| Compound | Space group | Case | Functional | Density of electronic states g(E) within roughly 0.2 eV on either side of the Fermi level [states/eV per atom] |
|---|---|---|---|---|
| delta-Pd2Al3 | P-3m1 | (10-10) surface, 18.2 Å film | LDA | 0.294 |
| Ru$_{2}$Si$_{2}$Zr | I4/mmm, tetragonal | - | r2SCAN | 0.339 |